Calculated properties

crystal & symmetry & system & method & remark & result \\
\hline
Fe6Co4PdNi & P4mm & Mn substituting for Fe (site 6 of 6), 16.7% Mn & DFT (LDA) & doubtful & density of states within about 0.4 eV of the Fermi energy 1.573 states/eV per atom; spin polarization P close to the Fermi level -35.31 %; total magnetization of the cell 15.05 μB; largest single-site spin moment (m_max) 2.796 μB \\
CaLaAuZn & F-43m, No. 216 & Ni dopant on an Au site, site fraction 1/8 & DFT (r2SCAN) & - & density of states within about 0.4 eV of the Fermi energy 0.661 states/eV per atom \\
Ta4Nb2C3 & P3m1 & - & DFT (r2SCAN) & - & density of states within about 0.4 eV of the Fermi energy 0.281 states/eV per atom \\
Ca2Cu7Al3 & P2/m, No. 10 & Hg dopant on an Al site (next to 2 Al and 6 Cu), site fraction 1/6 & DFT (LDA) & - & density of states within about 0.4 eV of the Fermi energy 0.435 states/eV per atom \\
TaWIr3Co3 & Amm2 & Mn substituting for Ir (site 1 of 2), 1 in 12 & DFT-PBEsol & - & density of states within about 0.4 eV of the Fermi energy 0.783 states/eV per atom \\
TiAl3 & I4/mmm, No. 139 & - & DFT (r2SCAN) & - & density of states within about 0.4 eV of the Fermi energy 0.355 states/eV per atom \\
Pd6Sn2Te & P-62m, No. 189 & Fe dopant on a Pd site (13-fold site), site fraction 1/18 & DFT (r2SCAN) & - & density of states within about 0.4 eV of the Fermi energy 0.379 states/eV per atom; spin polarization P close to the Fermi level -5.70 %; total magnetization of the cell 2.402 μB; largest single-site spin moment (m_max) 2.970 μB \\
Mo2Ir5Pt & Amm2, No. 38 & - & SCAN+rVV10 & - & density of states within about 0.4 eV of the Fermi energy 0.661 states/eV per atom \\
Fe3CoPtNi3 & Pmm2, No. 25 & - & GAM & - & density of states within about 0.4 eV of the Fermi energy 0.833 states/eV per atom; spin polarization P close to the Fermi level -67.82 %; largest single-site spin moment (m_max) 3.103 μB \\
TiAu4 & C2/m, No. 12 & Ru dopant on a Ti site, site fraction 1/6 & DFT (r2SCAN) & doubtful: two programs disagree under PBEsol & density of states within about 0.4 eV of the Fermi energy 0.528 states/eV per atom; total magnetization of the cell 4.106 μB; largest single-site spin moment (m_max) 2.205 μB \\
Nb13Rh3 & Amm2, No. 38 & - & BLYP & - & density of states within about 0.4 eV of the Fermi energy 0.869 states/eV per atom \\
Y3GaN & Pm-3m & neutral Y vacancy, 40-atom cell & HISS & - & density of states within about 0.4 eV of the Fermi energy 0.292 states/eV per atom \\
AgAl5 & P3m1 & neutral B interstitial, 48-atom cell & rev-vdW-DF2 & - & density of states within about 0.4 eV of the Fermi energy 0.368 states/eV per atom \\
MgVPd14 & P4/mmm, No. 123 & Ag dopant on a Pd site (site 1 of 5), site fraction 1/28 & r2SCAN+D3(BJ) & - & density of states within about 0.4 eV of the Fermi energy 1.085 states/eV per atom; spin polarization P close to the Fermi level 19.64 %; largest single-site spin moment (m_max) 1.708 μB \\
Ti5Hf2C2N5 & P-1, No. 2 & neutral vacancy on the N sublattice (next to 6 Ti), cell size N_atoms = 28 & HISS+SOC & - & density of states within about 0.4 eV of the Fermi energy 0.256 states/eV per atom \\
Sc6Ir3RhCu2 & Cm & - & DFT-PBEsol & - & density of states within about 0.4 eV of the Fermi energy 0.541 states/eV per atom; excess enthalpy over a mechanical mixture of Cmmm Sc3Ir2Cu and Cmmm Sc3Rh2Cu -2.644 meV per atom \\